Computed values

Calculations on rhombohedral Mg2Ni3As (space group No. 166) with SevenNet-0 (machine-learned potential) yield an incompressibility of 114 GPa. Calculations on cubic HfRuIrAl (space group No. 216) (-1% uniaxial strain along [111]) with HSE06 yield a volume of 15.0 Å^3/atom. With PET-OMat-S+D3(BJ) (machine-learned potential), we obtain for hexagonal NaBeBi (space group No. 194) a wavenumber of the lowest-lying optical phonon at the Brillouin zone centre (negative if imaginary) of 39.51 cm^-1, an average κ_L at 300 K of 5.189 W/(m·K), a κ_ph(300 K) perpendicular to the c axis of 7.113 W/(m·K), a lattice thermal conductivity in the c direction at 300 K of 1.342 W/(m·K) and an orientation-averaged phonon thermal conductivity at 300 K for isotopically pure material of 5.189 W/(m·K). Calculations on Sr5Bi2O2 (space group P4/mmm) with PBEsol yield a ΔE_f of -1.77 eV per atom. With PBEsol, we obtain for rhombohedral Ac2SH4 (space group No. 166) a hole eff. mass (directional harmonic avg.) of 0.366 m_0, a shear modulus (VRH average) of 40.31 GPa, a Hill Young's modulus E_H of 101.5 GPa, an elastic tensor component C11 of 146.6 GPa and an elastic tensor component C12 of 45.79 GPa. Calculations on MgSn5 (space group P-6m2) with MACE-MPA-0 (machine-learned potential) yield a ΔE_f of 0.02 eV per atom. Calculations on orthorhombic Li3ClI2 (space group No. 44) (+0.75% biaxial strain in the (001) plane) with PBEsol yield a volume of 27.5 Å^3/atom. Calculations on KSnF3 (space group P21/m) with rev-vdW-DF2 yield a conduction-band effective mass of 0.84 m_0.